First-principles data

Calculations on hexagonal Mo3CrRh12 (space group No. 187) with r²SCAN yield a largest local moment of 2.66 μB, a saturation magnetic polarisation J_s of 0.00 T, a spin polarization ratio at the Fermi energy (absolute value) of 0.00 % and a min(E_non-FM) − E_FM of -4.6 meV per magnetic atom.

Calculations on Fe2VO4 (space group Imma) with r2SCAN+U yield a largest local moment of 3.71 μB, a saturation magnetic polarisation J_s of 0.15 T and a min(E_non-FM) − E_FM of -143 meV per magnetic atom. Measurements on Fe2VO4 (spinel, Fd-3m) find a saturation moment per atom of 0.103 μB (4.2 K, at 11 kG, vibrating coil magnetometer).

Calculations on triclinic In2MoO3 (space group No. 2) with r²SCAN (remark: the magnetic order is undecided) yield a largest local moment of 0.17 μB, a saturation magnetic polarisation J_s of 0.00 T, a spin polarization ratio at the Fermi energy (absolute value) of 8 % and a min(E_non-FM) − E_FM of -2 meV per magnetic atom.

Calculations on tetragonal Ni6GeSi (space group No. 123) with r²SCAN (remark: the magnetic order is undecided) yield a largest local moment of 0.05 μB, a saturation magnetic polarisation J_s of 0.03 T, a spin polarization ratio at the Fermi energy (absolute value) of 34 % and a min(E_non-FM) − E_FM of 0.0 meV per magnetic atom.

With r2SCAN+U+rVV10, we obtain for orthorhombic Ti2SnO4 (space group No. 51) (remark: the magnetic order is undecided) a largest local moment of 0.24 μB, a saturation magnetic polarisation J_s of 0.02 T, a spin polarization ratio at the Fermi energy (absolute value) of 35 % and a min(E_non-FM) − E_FM of 0.0 meV per magnetic atom.

With r²SCAN, we obtain for tetragonal ReCoCu2AuGe (space group No. 139) a largest local moment of 0.71 μB, a saturation magnetic polarisation J_s of 0.00 T, a spin polarization ratio at the Fermi energy (absolute value) of 0.00 % and a min(E_non-FM) − E_FM of -9 meV per magnetic atom.

Calculations on Sc5Ge2 (space group Pmc21) with r²SCAN yield a largest local moment of 0.26 μB, a saturation magnetic polarisation J_s of 0.00 T, a spin polarization ratio at the Fermi energy (absolute value) of 0.00 % and a min(E_non-FM) − E_FM of -4 meV per magnetic atom.

With r²SCAN, we obtain for orthorhombic AuF2 (space group No. 71) a largest local moment of 0.47 μB, a saturation magnetic polarisation J_s of 0.00 T and a min(E_non-FM) − E_FM of -75 meV per magnetic atom.